Computed values

- GeBi2S2Te2 (space group R3m, no. 160), 2D sheet, 2 layers: r2SCAN+rVV10 (remark: doubtful) electron affinity 5.33 eV
- carbon, silicon on a lattice site in a sheet, under +3.2% of biaxial strain in its plane, 1 in 32: DFT (PBE) electron affinity 4.42 eV